Simulation summary

Rb₂CdGe [No. 63], start: HSE06 by GW (G0W0 from HSE06) → calculated band-gap energy 0.8 eV
ordered CuSn₀.₅Si₀.₅S₂ [No. 152], gap: HSE06, wavelength: 589, thickness: 500 by r2SCAN → calculated Kane energy at the minimum direct band gap 0.03 eV